formula, symmetry, case, theory, "resistivity due to phonon scattering at 77 K, calculated with Ziman's formula [μΩ-cm]"
PtZr2Si2, Immm, -, "the Boltzmann equation for a metal (r2SCAN, scaled by Ziman's formula, with PBEsol's spin-orbit correction)", 3.17
TaMo7, Im-3m, spin-orbit: if heavy, "the Boltzmann equation for a metal (r2SCAN, scaled by Ziman's formula, with PBEsol's spin-orbit correction)", 0.54
La4Sb3, I-43d, -, "the Boltzmann equation for a metal (r2SCAN, scaled by Ziman's formula, with PBEsol's spin-orbit correction)", 41.40
Hf2BN, Cmcm, -, "the Boltzmann equation for a metal (r2SCAN, scaled by Ziman's formula, with PBEsol's spin-orbit correction)", 3.34
CuSb3, R-3m, -, "the Boltzmann equation for a metal (r2SCAN, scaled by Ziman's formula, with PBEsol's spin-orbit correction)", 4.63
Ta5Si3N, P63/mcm, -, "the Boltzmann equation for a metal (r2SCAN, scaled by Ziman's formula, with PBEsol's spin-orbit correction)", 5.91
ZrHf2C3, P-3m1, -, "the Boltzmann equation for a metal (r2SCAN, scaled by Ziman's formula, with PBEsol's spin-orbit correction)", 0.98
Y3Sb2Te, P-3m1, -, "the Boltzmann equation for a metal (r2SCAN, scaled by Ziman's formula, with PBEsol's spin-orbit correction)", 3.95